- Cs2PbCl2At2 (I4/mmm): mBEEF direction-averaged hole mass m_h (harmonic mean) 1.018 m0
- Sc2Pd8Zn2In3Ga (Immm): DFT (r2SCAN) average nearest-neighbor distance around In (CN = 8) 2.786 Å
- indium gallium arsenide (In3GaAs4) (Pmm2), Al_In center (site 2 of 2), 1/12 substitution: DFT (PBEsol) calculated energy gap between occupied and unoccupied states 0.000 eV
- CdO (Pm-3n): DFT (LDA) calculated min. direct gap 0.162 eV; vs lab value: CdO (Fm-3m): smallest direct gap = 2.26 eV (polycrystal, optical, degenerate n-type, annealed at 900 C, Burstein-shifted, photocurrent spectroscopy)
- In4HgSeTe2 (P2/m), neutral In vacancy (next to 1 Hg, 2 Se and 3 Te), 32-atom cell, from the pure elements: r2SCAN+SOC (remark: doubtful: it includes the strain energy of another functional's geometry) energy of formation 0.6 eV
- Ag-Al compound Ag4Al5 (P-1): DFT (PBEsol) compression modulus 101 GPa
- V2MoCr (Fm-3m), neutral V-on-Cr antisite, 32-atom cell, from the pure elements: hybrid DFT (HSE06) (remark: doubtful: it includes the strain energy of another functional's geometry) energy of formation -1.1 eV
- Ti2CF2 (P-3m1): DFT (LDA) DOS within ~0.4 eV of E_F 0.344 states/eV per atom
- V-Fe-Pt-Pd compound VFePtPd (I-4m2), (100)-oriented surface, film thickness 5.6 Å: r2SCAN+rVV10 (remark: doubtful) total magnetic moment per atom 1.2 μ_B/atom
- SrFeO2Cl (C2/m): DFT (PBEsol) (remark: not the ground state) E_form -2.0 eV atom⁻¹
- Zr-Ag-Cu compound ZrAgCu (P-6m2): r2SCAN+SOC DOS within ~0.4 eV of E_F 0.623 states/eV per atom
- V2O5 (vanadium pentoxide) (P2_1/c), sheet, layer count 1: DFT (LDA) ionization energy 9.1 eV